DFT results

Compound & Symmetry & Case & Method & Result \\
\hline
Ag1 O5 Te1 V1(0 0 1) & P2_1/c & 2 O termination above V & r²SCAN & filled surface states above valence top 0.12 eV; empty surface states below conduction bottom 0.31 eV; tensile surface stress averaged over directions 0.7 N/m \\
Cl1 La1 O4 S1(1 0 0) & P2_1/c & O termination above SO & r²SCAN & filled surface states above valence top 0.16 eV; empty surface states below conduction bottom 0.25 eV; tensile surface stress averaged over directions 0.7 N/m \\
Ca1 F10 Ti2(1 0 0) & C2 & 2 F termination above CaTi2F6 & r²SCAN & filled surface states above valence top 0.21 eV; tensile surface stress averaged over directions 0.3 N/m \\
urusovite (CuAlO(AsO4)) & - & (1 0 0)-oriented surface, Cu termination above O & r²SCAN & filled surface states above valence top 0.16 eV; empty surface states below conduction bottom 0.18 eV; tensile surface stress averaged over directions 1.0 N/m \\
Gd1 K1 O3 Pd1(2 0 -1) & C2/m & O termination above K & r²SCAN & filled surface states above valence top 0.13 eV; tensile surface stress averaged over directions 0.1 N/m \\
Ge1 In4 S4(1 0 0) & Pa-3 & In termination above In and 2 S & r²SCAN & filled surface states above valence top 0.36 eV; tensile surface stress averaged over directions -0.2 N/m \\
Mg2 O3 Zn1(10-10) & P-3m1 & O (out of MgO) termination above Mg (out of MgO) and ZnO & r²SCAN & filled surface states above valence top 1.65 eV; empty surface states below conduction bottom 0.23 eV; tensile surface stress averaged over directions -1.1 N/m \\
In2GeSe & I-42d & (101) surface, ending in half a plane of In over Se & r2SCAN+rVV10 & filled surface states above valence top 0.32 eV; tensile surface stress averaged over directions 1.4 N/m \\